{"formula": "CaSi", "case": "film with its surfaces parallel to the (100) planes, thickness ≈ 11 Å, Ba substituted for the outermost Ca", "xc": "PBEsol", "mean density of states in a window of roughly ±0.2 eV centred on E_F [states/eV per atom]": 0.714}
{"formula": "Mg3Au", "case": "(0001) film, about 8 Å thick, with Hg for the outermost Mg", "xc": "LDA", "mean density of states in a window of roughly ±0.2 eV centred on E_F [states/eV per atom]": 0.395}
{"formula": "Ag3In", "case": "film with its surfaces parallel to the (111) planes, with a thickness of about 10 Å", "xc": "PBEsol", "mean density of states in a window of roughly ±0.2 eV centred on E_F [states/eV per atom]": 0.417}
{"formula": "trigonal Ge3C", "sg": "P3m1, No. 156", "xc": "PBE", "mean density of states in a window of roughly ±0.2 eV centred on E_F [states/eV per atom]": 0.173, "mean Fermi speed [10⁵ m/s]": 4.777}
{"formula": "monoclinic ZrSnS2Se2", "sg": "Pm, No. 6", "xc": "r2SCAN", "mean density of states in a window of roughly ±0.2 eV centred on E_F [states/eV per atom]": 0.102}
{"formula": "cubic MgLiBi", "sg": "F-43m, No. 216", "xc": "BLYP", "mean density of states in a window of roughly ±0.2 eV centred on E_F [states/eV per atom]": 0.247, "mean Fermi speed [10⁵ m/s]": 6.400}
{"formula": "(110) L21 TiCo2Sn surface", "case": "film 4.2 angstroms in thickness", "xc": "r2SCAN", "remark": "doubtful", "mean density of states in a window of roughly ±0.2 eV centred on E_F [states/eV per atom]": 0.723, "spin polarisation in the vicinity of the Fermi level [%]": -31.48, "largest on-site spin moment [Bohr magnetons]": 1.007}
{"formula": "TiSi2", "case": "film with its surfaces parallel to the (001) planes, with a thickness of about 8 Å", "xc": "PBEsol", "mean density of states in a window of roughly ±0.2 eV centred on E_F [states/eV per atom]": 0.773}
{"formula": "(010) monoclinic Li2VMoO4 surface", "sg": "C2/m, No. 12", "case": "film 4.1 angstroms in thickness", "xc": "PBEsol", "mean density of states in a window of roughly ±0.2 eV centred on E_F [states/eV per atom]": 0.220, "spin polarisation in the vicinity of the Fermi level [%]": 22.72}
{"formula": "ScNb", "sg": "P-6m2", "case": "(11-20) surface, 7.7 Å film", "xc": "PBEsol+SOC", "mean density of states in a window of roughly ±0.2 eV centred on E_F [states/eV per atom]": 1.582}
{"formula": "(101) CuAl2-type Ta2Ni surface", "sg": "I4/mcm, No. 140", "case": "film 3.8 angstroms in thickness", "xc": "PBE", "mean density of states in a window of roughly ±0.2 eV centred on E_F [states/eV per atom]": 1.279}
{"formula": "Nb2Mn", "sg": "P-3m1", "case": "(0001) surface, 8.5 Å film", "xc": "PBE", "remark": "doubtful", "mean density of states in a window of roughly ±0.2 eV centred on E_F [states/eV per atom]": 0.870}
{"formula": "ThPb", "case": "film with its surfaces parallel to the (11-20) planes, thickness ≈ 9 Å, Sn substituted for the outermost Pb", "xc": "PBEsol", "mean density of states in a window of roughly ±0.2 eV centred on E_F [states/eV per atom]": 0.839}
{"formula": "(100) tetragonal NbWCr2N2 surface", "sg": "P4/nmm, No. 129", "case": "film 9.0 angstroms in thickness", "xc": "PBE", "remark": "doubtful", "mean density of states in a window of roughly ±0.2 eV centred on E_F [states/eV per atom]": 0.684}
{"formula": "CoNiGeSi", "sg": "Pmm2", "case": "(110) surface, 6.7 Å film", "xc": "PBEsol", "mean density of states in a window of roughly ±0.2 eV centred on E_F [states/eV per atom]": 0.660}
{"formula": "(11-20) PdCoO2 delafossite surface", "case": "film 8.4 angstroms in thickness", "xc": "PBEsol", "mean density of states in a window of roughly ±0.2 eV centred on E_F [states/eV per atom]": 0.504}
{"formula": "(100) tetragonal Ti4CN surface", "sg": "I-4m2, No. 119", "case": "film 8.3 angstroms in thickness", "xc": "PBEsol", "mean density of states in a window of roughly ±0.2 eV centred on E_F [states/eV per atom]": 0.567}
{"formula": "(010) orthorhombic Pd4Ni2Si3 surface", "sg": "Amm2, No. 38", "case": "film 5.3 angstroms in thickness", "xc": "PBE", "mean density of states in a window of roughly ±0.2 eV centred on E_F [states/eV per atom]": 0.362}
{"formula": "orthorhombic MgMn2Ir", "sg": "Ama2, No. 40", "xc": "PBE", "remark": "not the ground state", "mean density of states in a window of roughly ±0.2 eV centred on E_F [states/eV per atom]": 0.983, "spin polarisation in the vicinity of the Fermi level [%]": -18.01, "largest on-site spin moment [Bohr magnetons]": 3.480}
{"formula": "(010) monoclinic Ag2PdSn surface", "sg": "P21/m, No. 11", "case": "film 7.0 angstroms in thickness", "xc": "PBEsol", "remark": "doubtful", "mean density of states in a window of roughly ±0.2 eV centred on E_F [states/eV per atom]": 0.489}
{"formula": "(110) tetragonal TaRu2Al surface", "sg": "P4/mmm, No. 123", "case": "film 4.4 angstroms in thickness", "xc": "PBE", "mean density of states in a window of roughly ±0.2 eV centred on E_F [states/eV per atom]": 0.928}
{"formula": "hexagonal NbSe2", "sg": "P63/mmc, No. 194", "case": "two-dimensional structure, 1 ML", "xc": "PBEsol", "mean density of states in a window of roughly ±0.2 eV centred on E_F [states/eV per atom]": 0.871}
{"formula": "PrAg2Si2", "sg": "I4/mmm", "xc": "PBE", "mean density of states in a window of roughly ±0.2 eV centred on E_F [states/eV per atom]": 1.347, "spin polarisation in the vicinity of the Fermi level [%]": 80.05, "largest on-site spin moment [Bohr magnetons]": 2.029}
{"formula": "rhombohedral ReSSe", "sg": "R3m, No. 160", "case": "two-dimensional structure, 1 ML", "xc": "LDA", "mean density of states in a window of roughly ±0.2 eV centred on E_F [states/eV per atom]": 0.566}
{"formula": "NiCdSn2", "sg": "P-3m1", "case": "(10-10) surface, 14.6 Å film", "xc": "PBE", "mean density of states in a window of roughly ±0.2 eV centred on E_F [states/eV per atom]": 0.464}
{"formula": "(100) tetragonal YFeNiSi2 surface", "sg": "I-4m2, No. 119", "case": "film 5.8 angstroms in thickness", "xc": "PBEsol", "remark": "doubtful", "mean density of states in a window of roughly ±0.2 eV centred on E_F [states/eV per atom]": 0.860}
{"formula": "(10-11) rhombohedral Mo2N surface", "sg": "R-3m, No. 166", "case": "film 12.3 angstroms in thickness", "xc": "rVV10", "mean density of states in a window of roughly ±0.2 eV centred on E_F [states/eV per atom]": 0.635}
{"formula": "TiNbO4", "sg": "I-4m2", "xc": "WC", "mean density of states in a window of roughly ±0.2 eV centred on E_F [states/eV per atom]": 0.580, "spin polarisation in the vicinity of the Fermi level [%]": 52.22, "largest on-site spin moment [Bohr magnetons]": 0.289}
{"formula": "(100) tetragonal Hg2In surface", "sg": "I4/mmm, No. 139", "case": "film 9.2 angstroms in thickness", "xc": "PBEsol", "mean density of states in a window of roughly ±0.2 eV centred on E_F [states/eV per atom]": 0.352}
{"formula": "tetragonal LaNi2P2", "sg": "I4/mmm, No. 139", "xc": "PBEsol", "mean density of states in a window of roughly ±0.2 eV centred on E_F [states/eV per atom]": 0.389}
{"formula": "TiAg", "sg": "P4/nmm", "case": "(100) surface, 8.5 Å film", "xc": "r2SCAN", "mean density of states in a window of roughly ±0.2 eV centred on E_F [states/eV per atom]": 0.773}
{"formula": "(10-10) hexagonal ordered Sn0.5Ge0.5 surface", "sg": "P63/mmc, No. 194", "case": "film 7.1 angstroms in thickness", "xc": "r2SCAN", "remark": "doubtful", "mean density of states in a window of roughly ±0.2 eV centred on E_F [states/eV per atom]": 0.452}